{"formula": "calcium diantimonide", "sg": "P21/m, no. 11", "xc": "r2SCAN+rVV10", "formation energy from the elements [eV/atom]": -0.7}
{"formula": "Br6 Ca1 Mg2", "sg": "P-31m, no. 162", "xc": "r2SCAN+rVV10", "formation energy from the elements [eV/atom]": -1.9}
{"formula": "MgZrIr2", "sg": "Fm-3m", "xc": "r2SCAN meta-GGA", "formation energy from the elements [eV/atom]": -0.8}
{"formula": "Sb2 Se5 Sn2", "sg": "C2/m, no. 12", "xc": "r2SCAN+rVV10", "formation energy from the elements [eV/atom]": -0.3, "experiment": "Sb2 Se5 Sn2 (phase not stated): formation enthalpy -338.6 kJ/mol, or -0.3899 eV/atom (298 K, EMF)"}